Calculated properties

r2SCAN predicts that an O atom (neighbours Zn at 1.91 Å (which has 4 O), Zn at 1.96 Å (5 O), Zn at 1.99 Å (5 O), Zn at 2.07 Å (4 O)) in amorphous InGaZnO$_{4}$ (non-defective cell, melt-quench realization 6) (remark: not checked against measurements; a learned potential made the glass) has an initial-state O 1s binding-energy shift (relative to its element's mean in the defect-free film) of 0.11 eV.